Computed values

non-crystalline SiO$_{2}$ with 4.1 F atoms per square nanometre, etch step (*O)2SiF2 + Cl(g) → (*O)SiClF2 + *O• (Cl• breaking the Si-O back bond, from the Si side; once the site has reacted with 1 HF), 1.45 nm² cell, Si site starting with 1.56 and 1.57 Å bonds to F and 1.60 and 1.60 Å bonds to O by transition-state theory on ωB97M-V//r2SCAN+rVV10 (remark: r2SCAN+rVV10 missed its lab check on barriers; one patch of a glass that a learned potential made; one site of one small amorphous model; semilocal DFT tends to lower or remove radicals' barriers; the surface is metastable, as it has a lower form) => log10 of the surface reaction rate constant in s⁻¹ at 25 °C, from the adsorbed state -13.8, log10 of the surface reaction rate constant in s⁻¹ at 250 °C, from the adsorbed state -2.9, log10 of the surface reaction rate constant in s⁻¹ at 600 °C, from the adsorbed state 3.0